{"compound": "monoclinic Ca₄O₃F₂ (001) surface", "space_group": "#12", "system": "14.3 Å slab", "method": "r2SCAN+D4", "ionization energy [eV]": 5.31}